{"formula": "As1 Nd1 O1 Ru1", "sg": "P4/nmm", "case": "(001)-oriented surface, terminated by As over 2 Ru and, on the other side, terminated by Nd over 2 O", "xc": "DFT (r2SCAN)", "mean surface energy γ [J m⁻²]": 1.26, "average isotropic surface stress (positive = tensile) [N/m]": -1.0}
{"formula": "Al1 Mn1 Pt1", "sg": "P6₃/mmc", "case": "(101̄1)-oriented surface, terminated by Mn over Al and, on the other side, terminated by Al over Pt", "xc": "DFT (r2SCAN)", "mean surface energy γ [J m⁻²]": 1.77, "average isotropic surface stress (positive = tensile) [N/m]": 1.7}
{"formula": "Ge1 Hf3 O8", "sg": "I4̄2m", "case": "(101)-oriented surface, terminated by O over Hf", "xc": "DFT (r2SCAN)", "mean surface energy γ [J m⁻²]": 1.73, "filled surface-state position with respect to the VB maximum [eV]": 0.13, "unoccupied surface-state depth (E_c − E_ss) [eV]": 0.84, "average isotropic surface stress (positive = tensile) [N/m]": 1.9}
{"formula": "Co1 Hf1 Si1", "sg": "Pnma", "case": "(100)-oriented surface, terminated by 2 Hf over Co and, on the other side, terminated by Co over Si", "xc": "DFT (r2SCAN)", "mean surface energy γ [J m⁻²]": 2.58, "average isotropic surface stress (positive = tensile) [N/m]": 2.7}
{"formula": "Ba1 Ca1 F6 Mg1", "sg": "P3̄1c", "case": "(101̄1)-oriented surface, terminated by F over F and Mg and, on the other side, terminated by F over F and Ca", "xc": "DFT (r2SCAN)", "mean surface energy γ [J m⁻²]": 0.67, "filled surface-state position with respect to the VB maximum [eV]": 0.47, "unoccupied surface-state depth (E_c − E_ss) [eV]": 0.23, "average isotropic surface stress (positive = tensile) [N/m]": 0.4}
{"formula": "Li2 Pd1 Sb1", "sg": "F4̄3m", "case": "(100)-oriented surface, terminated by LiPd over LiSb and, on the other side, terminated by LiSb over LiPd", "xc": "DFT (r2SCAN)", "mean surface energy γ [J m⁻²]": 0.90, "average isotropic surface stress (positive = tensile) [N/m]": 0.7}
{"formula": "Ni3 Pb2 S2", "sg": "R3̄m", "case": "(0001)-oriented surface, terminated by Pb over S and, on the other side, terminated by S over Ni₃Pb", "xc": "DFT (r2SCAN)", "mean surface energy γ [J m⁻²]": 0.45, "average isotropic surface stress (positive = tensile) [N/m]": 1.0}
{"formula": "O6 Sr2 Ta1 Yb1", "sg": "P2₁/c", "case": "(001)-oriented surface, terminated by O over 2 Sr and, on the other side, terminated by 2 O over YbTa", "xc": "DFT (r2SCAN)", "mean surface energy γ [J m⁻²]": 1.22, "filled surface-state position with respect to the VB maximum [eV]": 0.21, "average isotropic surface stress (positive = tensile) [N/m]": 1.0}
{"formula": "double perovskite Sr₂NiReO₆", "case": "(001)-oriented surface, terminated by Sr₂O₂ over NiReO₄ and, on the other side, terminated by NiReO₄ over Sr₂O₂", "xc": "DFT (r2SCAN)", "mean surface energy γ [J m⁻²]": 1.25, "average isotropic surface stress (positive = tensile) [N/m]": 2.1}
{"formula": "Co6 Ge6 Sc1", "sg": "P6̄2m", "case": "(101̄1)-oriented surface, terminated by a half layer of Sc over Ge", "xc": "DFT (r2SCAN)", "mean surface energy γ [J m⁻²]": 1.58, "average isotropic surface stress (positive = tensile) [N/m]": 1.4}
{"formula": "C15 CaPt2", "sg": "Fd-3m", "case": "(111) surface, ending in Pt over Ca and, on the other side, ending in Ca over 3 Pt", "xc": "DFT (r2SCAN)", "mean surface energy γ [J m⁻²]": 1.46, "average isotropic surface stress (positive = tensile) [N/m]": 2.6}
{"formula": "As1 Cd1 P1 Sn1", "sg": "R3m", "case": "(011̄2)-oriented surface, terminated by a half layer of Cd over AsP and, on the other side, terminated by a half layer of Cd over Sn", "xc": "r2SCAN+rVV10", "mean surface energy γ [J m⁻²]": 0.82, "average isotropic surface stress (positive = tensile) [N/m]": 1.1}
{"formula": "Ca1 La1 Mg1 Zn1", "sg": "P4mm", "case": "(001)-oriented surface, terminated by Ca over Zn and, on the other side, terminated by Mg over La", "xc": "DFT (r2SCAN)", "mean surface energy γ [J m⁻²]": 0.64, "average isotropic surface stress (positive = tensile) [N/m]": 0.7}
{"formula": "Sr3 Tl5", "sg": "Cmcm", "case": "(001)-oriented surface, terminated by Tl over 2 Sr and, on the other side, terminated by SrTl₃ over Tl", "xc": "DFT (r2SCAN)", "mean surface energy γ [J m⁻²]": 0.59, "average isotropic surface stress (positive = tensile) [N/m]": 0.8}
{"formula": "YZn12", "sg": "I4/mmm", "case": "(100) surface, ending in half a plane of Zn over Zn and 4 Zn and, on the other side, ending in half a plane of Zn over YZn4", "xc": "DFT (r2SCAN)", "mean surface energy γ [J m⁻²]": 1.17, "average isotropic surface stress (positive = tensile) [N/m]": 1.3}
{"formula": "La3MgBi5", "sg": "P63/mcm", "case": "(10-11) surface, ending in half a plane of LaBi over Bi", "xc": "r2SCAN+rVV10", "mean surface energy γ [J m⁻²]": 0.81, "average isotropic surface stress (positive = tensile) [N/m]": 0.7}
{"formula": "C5 Hf4 Nb1", "sg": "R3̄m", "case": "(101̄1)-oriented surface, terminated by Hf over C, Hf, C and Hf and, on the other side, terminated by Hf over C, C and Nb", "xc": "DFT (r2SCAN)", "mean surface energy γ [J m⁻²]": 3.88, "average isotropic surface stress (positive = tensile) [N/m]": -0.3}
{"formula": "infinite-layer CaCuO₂", "case": "(100)-oriented surface, terminated by CaO over CuO and, on the other side, terminated by CuO over CaO", "xc": "DFT (r2SCAN)", "mean surface energy γ [J m⁻²]": 1.33, "average isotropic surface stress (positive = tensile) [N/m]": 2.8}
{"formula": "Ag1 Cd1 Cu1 Se4 Si1", "sg": "I4̄", "case": "(103)-oriented surface, terminated by Se over Si and, on the other side, terminated by Ag over Se", "xc": "DFT (r2SCAN)", "mean surface energy γ [J m⁻²]": 0.38, "average isotropic surface stress (positive = tensile) [N/m]": 0.5}
{"formula": "O9 Sc4 Sr3", "sg": "R3", "case": "(101̄4)-oriented surface, terminated by O over Sr and, on the other side, terminated by Sc over 2 O, SrO, Sc, O, O, Sc, SrO, 2 O, Sc and Sr", "xc": "DFT (r2SCAN)", "mean surface energy γ [J m⁻²]": 1.35, "average isotropic surface stress (positive = tensile) [N/m]": 0.8}
{"formula": "Cu2 O5 Sr3", "sg": "Immm", "case": "(110)-oriented surface, terminated by Sr₃Cu₂O₃ over 2 O and, on the other side, terminated by 2 O over Sr₃Cu₂O₃", "xc": "DFT (r2SCAN)", "mean surface energy γ [J m⁻²]": 1.05, "average isotropic surface stress (positive = tensile) [N/m]": 1.1}
{"formula": "MgPd2PtO6", "sg": "Cmmm", "case": "(001) surface, ending in Pd2O2 over MgPtO4 and, on the other side, ending in MgPtO4 over Pd2O2", "xc": "DFT (r2SCAN)", "mean surface energy γ [J m⁻²]": 1.66, "average isotropic surface stress (positive = tensile) [N/m]": 0.8}
{"formula": "Al1 Ca6 Mg1", "sg": "I4/mmm", "case": "(001)-oriented surface, terminated by 2 Ca over MgAl and, on the other side, terminated by 2 Ca over 2 Ca and MgAl", "xc": "DFT (r2SCAN)", "mean surface energy γ [J m⁻²]": 0.49, "average isotropic surface stress (positive = tensile) [N/m]": 0.3}
{"formula": "ZrVAl", "sg": "Imma", "case": "(011) surface, ending in half a plane of Zr over Al and, on the other side, ending in half a plane of Zr over V2Al", "xc": "DFT (r2SCAN)", "mean surface energy γ [J m⁻²]": 2.04, "average isotropic surface stress (positive = tensile) [N/m]": 1.4}